{"compound": "titanium ruthenium phosphide TiRu₃P₂", "space_group": "Pmc2₁", "system": "(110) facet, 9.8 Å thick", "method": "r2SCAN+D3(BJ)-ATM", "D(E) averaged from about 0.2 eV below to about 0.2 eV above E_F [states/eV per atom]": 0.534}
{"compound": "Ca₂Zn₃ intermetallic", "space_group": "Immm", "system": "(100) facet, 4.4 Å thick", "method": "PBEsol", "remark": "doubtful", "D(E) averaged from about 0.2 eV below to about 0.2 eV above E_F [states/eV per atom]": 1.052}
{"compound": "YAu₂Ga₂ intermetallic", "space_group": "P4/nmm", "system": "(100) facet, 4.3 Å thick", "method": "PBEsol", "remark": "doubtful: the cells may differ in a second way, such as a distortion that only some of them made, so their differences needn't come from the stated change", "D(E) averaged from about 0.2 eV below to about 0.2 eV above E_F [states/eV per atom]": 0.670}
{"compound": "Hf₂TiAl₃ intermetallic", "space_group": "P6₃/mmc", "system": "(10-10) facet, 13.9 Å thick", "method": "PBEsol", "D(E) averaged from about 0.2 eV below to about 0.2 eV above E_F [states/eV per atom]": 0.971}